The band of the Si-H stretch of SiH bonded to three Si (2 modes per cell) at the reacting site before the step SiH3Cl(g) → SiH3* + Cl* (at two bonded surface atoms (bare Si and bare Si)) on otherwise H-covered Si(110) (1.3 nm² cell) was studied in rev-vdW-DF2 (remark: not checked against measurements), where its IR band intensity per simulation cell (electric field along the surface normal) equals 18 km/mol.